{"compound": "bare Ta(110) surface", "system": "surface Ta atom (bonded to 10 Ta, and to N of the adsorbate; level with the adsorbate-free surface's top heavy atom; one of 2 alike) beside the adsorbed product of the step NH3 → NH2* + H* (NH3 dissociates at a bond to H), θ = 0.81 nm⁻²", "method": "r2SCAN+rVV10", "remark": "the product may have lower forms", "shortest Ta–Ta bond length [Å]": 2.80, "maximum Ta–Ta bond length [Å]": 3.39, "interatomic distance of the Ta-N bond (substrate to adsorbate) [Å]": 2.45}